DFT results

formula & symmetry & functional & result \\
\hline
Ba2Pt3CuGe4 & P-4m2 & r2SCAN & E_form -0.69 eV/atom \\
AgIn2Te3At & Cm & r²SCAN+rVV10 shifted to the HSE06 gap & b-axis refractive index at 589 nm 3.09; 589 nm refractive index along an indicatrix axis inclined at 31° to a 3.31; refractive index (589 nm, 21° from c) 3.46 \\